We ran r2SCAN+rVV10//rev-vdW-DF2 on Cu(acac)2 adsorbed on Al-terminated θ-CuAl2(001) precovered with 5.5 CH3 per nm² (1.83 nm² cell, acac: acetylacetonate) (remark: the same calculation in rev-vdW-DF2 missed its lab check on clean surfaces; a bond is so stretched that an adsorbate may be little more than its pieces; the layer rearranges into a higher form than its reference, and a lower one may exist; it may split as it lands) and found that its ΔE_ads relative to the clean surface (positive = weaker adsorption) is 0.78 eV.
When N on O's site next to a vacancy of Al in α-Al2O3 [R-3c] (charge -3, spin 1/2, about C1 symmetry, nucleus: Al with 1 N at 1.83 Å and 5 O at 1.86 to 1.99 Å, 1.83 Å from the atom with the most spin) is calculated with PBEsol on HSE06 geometries, the quadrupole coupling constant C_Q(²⁷Al) is -10.9 MHz and the N↑ − N↓ in the atom's Voronoi cell is 0.004 electrons.